Calculated properties

We ran MACE-MPA-0 (machine-learned potential) on orthorhombic Co2V in Immm and found that its lowest optical phonon at the zone centre (negative if imaginary) is 122.5 cm⁻¹.
We ran HSE06 on monoclinic Zn4AuAg5 in C2 and found that its formation energy is -0.09 eV per atom.
When orthorhombic MgLi2Cl2Br2 in Cmmm is calculated with PBEsol, the calculated band gap is 4.93 eV.
We ran r2SCAN on LaZnAl in Imm2 (+2% biaxial strain in the (001) plane, other dimensions held) and found that its lowest optical phonon at the zone centre (negative if imaginary) is 68.55 cm⁻¹.
We ran r2SCAN on rhombohedral ZnPb4S4Se in R3m and found that its volume is 25.4 Å³ per atom.
We ran PBEsol on tetragonal CoLi2Sr2O2S2 in I4/mmm (+1.5% strain along [001], no Poisson relaxation) (remark: without LO-TO splitting) and found that its highest zone-center phonon frequency is 566 cm⁻¹.
When tetragonal Pd2CaGe2 in I4/mmm is calculated with PBEsol, the formation energy is -0.75 eV per atom.
When monoclinic Ga2Se2S in Cm ((100) biaxial strain, ε = -3%) is calculated with HSE06+D3(BJ), the volume is 20.4 Å³ per atom.